Calculated properties

RhSi, (010) film, about 9 Å thick by GGA-PBE → N(E) within ~0.2 eV of E<sub>F</sub> 0.312 states/eV per atom
CuAl<sub>2</sub>, (110)-oriented slab, thickness of about 12 Å, with substitution of the outermost Al by Sn by GGA-PBEsol → N(E) within ~0.2 eV of E<sub>F</sub> 0.321 states/eV per atom
Zr<sub>4</sub>CN<sub>3</sub> in C2/m, monoclinic, (010) surface, 8.1 Å slab by r²SCAN → N(E) within ~0.2 eV of E<sub>F</sub> 0.407 states/eV per atom
AuPtTi<sub>2</sub> in P4/mmm, tetragonal, (110) surface, 4.0 Å slab by WC → N(E) within ~0.2 eV of E<sub>F</sub> 1.696 states/eV per atom
AlCo in C2/m, monoclinic, (001) surface, 3.9 Å slab by r²SCAN → N(E) within ~0.2 eV of E<sub>F</sub> 0.755 states/eV per atom, spin polarization near the Fermi level -37.84 %, maximum spin magnetic moment on a single atom 1.418 Bohr magnetons
CuCoRu<sub>2</sub> in Pmmm, orthorhombic, (110) surface, 4.2 Å slab by GGA-PBEsol (remark: doubtful) → N(E) within ~0.2 eV of E<sub>F</sub> 1.334 states/eV per atom
CuSnO<sub>2</sub> in P4mm, tetragonal, ultrathin sheet, 3L by LDA (remark: doubtful) → N(E) within ~0.2 eV of E<sub>F</sub> 0.485 states/eV per atom
MnP in Pnma, (100) surface, 5.1 Å film by WC → N(E) within ~0.2 eV of E<sub>F</sub> 0.738 states/eV per atom, spin polarization near the Fermi level -13.58 %, maximum spin magnetic moment on a single atom 2.180 Bohr magnetons